1. 3C-SiC (space group F-43m), Ga on C's site, charge +2, 3 unpaired electrons: DFT (r2SCAN) Ga–Si distance to the 4 nearest Si neighbors 2.24 angstrom, spring constant along the Ga–Si axis for each of the 4 nearest Si atoms 10.9 eV/Å²